Simulation summary

aqueous-phase acidic hydrolysis of the silicon–nitrogen bond by H3O⁺ in silicon nitride modeled as the Si(NH2)3-NH2 cluster, with 4 extra explicit water molecules and 1 M etchant, via an associative route by ωB97M-V/SMD//B3LYP-D4 (remark: this method missed its lab check; a structure keeps a stray imaginary mode) -> relative electronic energy of the first intermediate (adduct, separated reactants = 0) -101.8 kJ mol⁻¹
W–O bond cleavage in WO2(OH)-OWO2OH (a cluster model of WO3) by HF in aqueous solution, pathway with the entering group first bound to the metal, at 1 M etchant with 3 more explicit waters by ωB97M-V/SMD//B3LYP-D4 (remark: this method missed its lab check; includes the metal's uptake of water; the metal may hold too few waters; forms with a further bridge, which can be much lower, were left out) -> first-intermediate electronic energy (after the metal binds a new group other than water, before bond cleavage) referenced to the reactants at infinite separation -144.1 kJ mol⁻¹, second-step (H transfer) transition-state electronic energy relative to the reactants at infinite separation -69.9 kJ mol⁻¹, electronic energy of the second reaction intermediate referenced to the free reactants (before bond cleavage, metal bearing a new non-water ligand) -122.7 kJ mol⁻¹, electronic energy of TS3 (W-O bond cleavage) relative to the separated reactants -93.7 kJ mol⁻¹
the aqueous cleavage of the Si-Si bond of SiH3-SiH3 (a cluster model of silicon) by NH3, 3 further explicit waters, etchant at 1 mol/L, direct path with no adduct by ωB97M-V/SMD//B3LYP-D4 (remark: this method missed its lab check) -> electronic energy of the first intermediate relative to the separated reactants (with the bond broken and a new group on the center) 78.8 kJ/mol, electronic energy of the post-cleavage intermediate Int2 (new ligand on the central atom) relative to the separated-reactant asymptote 49.1 kJ mol⁻¹, E_rel of TS3 (2 H transfers, electronic energy, zero at isolated reactants) 70.4 kJ mol⁻¹
wet chemical oxidation of the Ge-Si bond in SiGe (cluster model GeH2F-SiH3) by HO2⁻ in water, extra explicit H2O: 3, etchant: 1 mol/L, reaction type: multistep oxidation by ωB97M-V/SMD//B3LYP-D4 (remark: this method missed its lab check) -> relative electronic energy of the first intermediate (adduct, separated reactants = 0) -40.1 kJ mol⁻¹, electronic energy of the second intermediate relative to the separated reactants (with the bond whole) -67.7 kJ/mol, electronic energy of the third intermediate relative to the separated reactants (with the bond broken and nothing in its place) -68.1 kJ/mol, electronic energy of the fourth transition state relative to the separated reactants (Ge-O forms and O-O breaks) -35.3 kJ/mol, Eel(product complex) − Eel(separated reactants) -540.3 kJ mol⁻¹